Computed values

Compound & Case & Functional & Remark & Dopant or impurity segregation energy, bulk Mo substitutional site as zero (negative if trapped) [eV] \\
\hline
Al at the Σ11 (113)[1-10] symmetric tilt grain boundary in bcc Mo & substituting for Mo 2.7 Å from the boundary plane, one solute atom per 0.99 nm² & r2SCAN & this method missed its lab check & -0.02 \\